{"formula": "InTe", "sg": "I4/mcm", "xc": "GGA-PBEsol", "magnetic moment per atom [μB per atom]": 0.0}
{"formula": "C-type GaP3O9", "sg": "Cc", "xc": "r²SCAN, of the electrons alone, at long wavelengths", "linear birefringence": 0.016, "index of refraction": 1.625}
{"formula": "MnBe2", "sg": "P63/mmc", "case": "(20-21) surface", "xc": "r²SCAN", "vacuum work function [eV]": 4.6}
{"formula": "AlInLi2Te4", "sg": "I-4", "xc": "Boltzmann equation in the hybrid HSE06", "off-diagonal share of the lattice thermal conductivity at 300 K in an HSE06 BTE calculation [%]": 1.01, "ratio of maximum to minimum directional lattice thermal conductivity at 300 K from the Boltzmann transport equation with HSE06": 1.40, "min. principal κ_L (300 K, BTE, HSE06) [W/m·K]": 4.64, "mean ratio of phonon linewidth to phonon frequency at 300 K from the Boltzmann equation with HSE06 force constants [%]": 1.28, "orientation-averaged phonon thermal conductivity at 300 K calculated with the HSE06 hybrid functional [W/m·K]": 5.25}